Calculated properties

GeO2 in Cc, no. 9, (010) facet, 13.4 Å thick layer; mTASK (remark: doubtful: the cells may differ in a second way, such as a distortion that only some of them made, so their differences needn't come from the stated change); ionization potential (IP): 7.68 eV